Computed values

[r²SCAN with HSE06 band edges] cubic Al3InP4 (P-43m), Zn in an interstitial position (Zn_{i}), alloy with an ordered atomic arrangement (remark: a lower state may be missing; a charge may not be stable; the host's gap may be too narrow): transition level above valence band (+2/+1) = 1.76 eV, transition level below conduction band (+2/+1) = 0.64 eV, transition level above valence band (+1/0) = 1.83 eV, transition level below conduction band (+1/0) = 0.57 eV